Computed values

1. Hf2Ti2N3 [#12], (3 1 -1)-oriented surface: RPBE Ead of O using RPBE -2.162 eV
2. Ni2SiO4 [Fd-3m], (211) surface: r²SCAN+U+rVV10 E_surf 2.32 J/m2
3. Y2Ru2Si2C [#12], helium at an interstitial site: r²SCAN (remark: in a cell of 14 atoms) He binding energy (one added atom) -2.07 eV, volume occupied by a single inserted He atom 5.0 Å3
4. stannite Cu2ZnSiTe4 [I-42m], neutral Cu vacancy: r²SCAN+rVV10 M_tot(with vacancy) − M_tot(pristine) 0.00 μ_B
5. Sr2TiRuO6 [#12]: r²SCAN volumetric mass density 5.82 g/cm3, energy relative to competing phases -8 meV atom⁻¹, E_coh per atom 5.93 eV/atom, D(EF) 0.20 per eV per atom
6. Heusler LuPd2In [Fm-3m], (211) surface: r²SCAN vacuum work function 3.72 eV
7. MgHfO3 [R-3]: HSE06 calculated E_gap 6.75 eV
8. Hf2Zr2C3 [#12]: r²SCAN G-modulus 135 GPa, Young's modulus 325 GPa
9. PtAsS [Pbcn]: HSE06+D3 volume per atom 19.1 A^3/atom
10. low-temperature Cu7PS6: DD-r²SCANH with spin-orbit coupling difference between the lowest direct and fundamental band gaps (E_dir − Eg) in DD-r2SCANH 0.00 eV
11. CsCl-type LiPd [#221], (1 1 0)-oriented surface: r²SCAN E_surf 1.10 J/m2
12. ThAl3 [#194]: PBEsol volume per atom 20.8 A^3/atom